DFT results

1. tetragonal SrEuVO2Br2 (#107): r2SCAN+U volume 20 Å³/atom
2. ScNiPt2 (I4/mmm): DFT-r2SCAN volume 15 Å³/atom